Simulation summary

- bare Co(0001) vs. a-SiO<sub>2</sub> (4.1 OH/nm²), initial uptake of tricarbonyl(trimethylenemethane)ruthenium after the inhibitor (dimethylamino)trimethylsilane (100 Pa; a layer with a one-molecule gap in each cell wherever it stays), precursor at 10 Pa: transition-state theory on rev-vdW-DF2//r2SCAN+rVV10 (no better than guessing on published processes) (remark: this method missed its lab check on sticking probabilities; first steps on ideal surfaces, not a film's selectivity; one patch of a glass that a learned potential made; the reference surface relaxed to a lower form; the slab has a lower form; this approach missed its lab check on selectivity; uptake on Co(0001) may be too high; uptake on SiO2 is rough) log10 of the relative uptake rate on Co(0001) versus SiO<sub>2</sub> at 150 °C 20.2